transition-state theory on rev-vdW-DF2//r2SCAN+rVV10 predicts that the reaction O-H* + SiF4 → O-SiF3* + HF (first ligand exchange) on α-cristobalite SiO2(101) surface with 4.9 single silanol groups/nm² (simulation cell of area 1.63 nm²) (remark: r2SCAN+rVV10 missed its lab check on barriers) has a log10 of the barrier-crossing rate in s⁻¹ per vacant site from the gas phase at 100 °C and 1 Torr of -6.3, a log10 of the barrier-crossing rate in s⁻¹ per vacant site from the gas phase at 200 °C and 1 Torr of -4.9, a log10 of the barrier-crossing rate in s⁻¹ per vacant site from the gas phase at 300 °C and 1 Torr of -4.0, a log10 of the barrier-crossing rate in s⁻¹ per vacant site from the gas phase at 400 °C and 1 Torr of -3.3, a log10 of the first-order rate constant in s⁻¹ for barrier crossing from the adsorbed state at 100 °C of 1.6 and a log10 of the first-order rate constant in s⁻¹ for barrier crossing from the adsorbed state at 200 °C of 3.5. transition-state theory on HSE06-D3(BJ)//r2SCAN+rVV10 with a ωB97M-V cluster correction gives the reaction SnH4(g) + H* → SnH3* + H2(g) (exchange with a surface group; the two bonds swap partners) at a surface Ge atom on Ge(001)-(2×1)-H surface (surface supercell of 2.56 nm²) (remark: not checked against measurements) a log10 r (r in s⁻¹ per free site), from the gas phase at 1 Torr and 300 °C of -12.8, a log10 r (r in s⁻¹ per free site), from the gas phase at 1 Torr and 400 °C of -10.4, a log10 r (r in s⁻¹ per free site), from the gas phase at 1 Torr and 500 °C of -8.7, a log₁₀ of the first-order rate constant for reaction from the adsorbed state, in s⁻¹, at 300 °C of -5.9, a log₁₀ of the first-order rate constant for reaction from the adsorbed state, in s⁻¹, at 400 °C of -3.3 and a log₁₀ of the first-order rate constant for reaction from the adsorbed state, in s⁻¹, at 500 °C of -1.3. transition-state theory on HSE06-D3(BJ)//r2SCAN+rVV10 gives the etch step (*Si)(*SiH)2Si(NH2) + HCl(g) → (*Si)(*SiH)SiCl(NH2) + *SiH2 (HCl breaking the Si-Si chain bond) on Si(110), with one H on each top Si atom (1.25 nm² cell) (remark: r2SCAN+rVV10 missed its lab check on barriers) a log₁₀ of the barrier-crossing rate (s⁻¹ per free site) from the gas phase at 25 °C and 1 Torr of -20.2, a log₁₀ of the barrier-crossing rate (s⁻¹ per free site) from the gas phase at 250 °C and 1 Torr of -10.4, a log₁₀ of the barrier-crossing rate (s⁻¹ per free site) from the gas phase at 600 °C and 1 Torr of -5.0, a base-10 logarithm of the first-order rate constant in s⁻¹ for reaction of the adsorbed reactant at 25 °C of -16.7, a base-10 logarithm of the first-order rate constant in s⁻¹ for reaction of the adsorbed reactant at 250 °C of -4.0 and a base-10 logarithm of the first-order rate constant in s⁻¹ for reaction of the adsorbed reactant at 600 °C of 2.8.